First-principles data

tetragonal Ba$_{3}$CrO$_{7}$Ru (space group I4mm)
functional: PBE+U
magnetic moment per atom: 0.00 Bohr magnetons per atom